SevenNet-0 (machine-learned potential) gives Pb4Zn2Se3Te3 [C2/m] a formation energy of -0.4 eV/atom.
MACE-MPA-0 (machine-learned potential) predicts that Sr2RuAlSe6 [Fm-3m] has a volume of 25 Å³/atom.
mBEEF predicts that triclinic Ge₈H₂₄N₆NiO₄ [P-1] has a hole mass (harmonic mean over directions) of 3.701 m_e and a largest spin moment on one atom of 1.584 μB.
HSE predicts that tetragonal Ti₃Fe₂Pd [P4/mmm] has a theoretical band gap of 0.0 eV.
GGA-PBEsol gives orthorhombic FeNi₅Pt [Imm2] a magnetic moment of 0.9 μB/atom.
vdW-DF3-opt2 gives Pt3Pd2Cu [P-3m1] (at 6 GPa) a density of states within about 0.2 eV of the Fermi level of 1.499 states/eV per atom.
r²SCAN predicts that tetragonal W₂Ir₆SiGe₃ [I4mm] has a density of 17.01 g/cm³, a mean distance to the nearest neighbour of 2.645 Å, a lattice constant a of 4.013 Å, a lattice constant c of 21.42 Å and a mean distance from the Ir site to its first shell of neighbours of 2.810 Å.
MACE-MPA-0 (machine-learned potential) gives CoPdNiSi6 [P3m1] a formation energy of -0.3 eV/atom.